polar orthorhombic (Pca21) Hf0.5Zr0.5O2 with Gd on 12.5% of the cation sites and F on 6.25% of the anion sites, stress-free, one quasi-random Hf14Zr14Gd4O60F4 cell, uniform polarization reversal through the tetragonal structure | r²SCAN (remark: not checked against measurements; the tetragonal structure is distorted) | polarization reversal barrier: 54.7 meV per formula unit | energy difference between the reversed and initial states at fixed dopant positions: 14.8 meV per formula unit | Psp (half the switching charge along c): 45.3 μC cm⁻²
wz-GaN:Mg,Mo with 12.5% Mg and 4.17% Mo as percentages of all cation sites, stress-free, one quasi-random Ga40Mg6Mo2N48 cell, lowest unconstrained path found for polarization reversal in 48 formula units | DFT-LDA (remark: not checked against measurements) | polarization reversal barrier: 100.8 meV per formula unit